Simulation summary

HSE06+SOC run on ZnO/CdxZn1−xO (x = 0.125) heterostructure, coherently strained to (0001)-oriented Cd0.25Zn0.75O (remark: this method failed a lab check: barrier for holes) finished: VBO (first layer relative to the second layer) = -0.0761 eV
a dielectric-dependent hybrid+SOC run on PbGeO3/NaSbO3 heterostructure, coherently strained to (001)-oriented CaTiO3 finished: VBO (first layer relative to the second layer) = 1.87 eV, theoretical Eg(first layer) = 0.847 eV, theoretical Eg(second layer) = 3.93 eV
HSE06+SOC run on In0.125Al0.3125Ga0.5625N/GaN heterostructure, coherently strained to (0001)-oriented GaN (remark: this method failed a lab check: barrier for holes) finished: VBO (first layer relative to the second layer) = -0.0110 eV
a dielectric-dependent hybrid+SOC run on β-AlxIn1−xGaO3 (x = 0.75)/β-(AlxGa1−x)2O3 (x = 0.75) heterostructure, coherently strained to (010)-oriented β-AlGaO3 (remark: this method failed a lab check: barrier for holes) finished: VBO (first layer relative to the second layer) = 0.207 eV
HSE06+SOC run on AlxGa1−xN (x = 0.875)/AlN heterostructure, coherently strained to (0001)-oriented GaN (remark: this method failed a lab check: barrier for holes) finished: VBO (first layer relative to the second layer) = 0.0266 eV
a dielectric-dependent hybrid+SOC run on LaGaO3/NaSbO3 on NdGaO3(001) finished: VBO (first layer relative to the second layer) = 0.675 eV, theoretical Eg(first layer) = 5.95 eV, theoretical Eg(second layer) = 3.60 eV
HSE06+SOC run on Ge/Zn0.25Cd0.25Mg0.5S heterostructure, coherently strained to (110)-oriented GaAs finished: VBO (first layer relative to the second layer) = 2.52 eV, theoretical Eg(first layer) = 0.711 eV, theoretical Eg(second layer) = 3.41 eV
HSE06+SOC run on MgxZn1−xO (x = 0.125)/CdxZn1−xO (x = 0.1875) heterostructure, coherently strained to (0001)-oriented Cd0.25Zn0.75O (remark: this method failed a lab check: barrier for holes) finished: VBO (first layer relative to the second layer) = -0.230 eV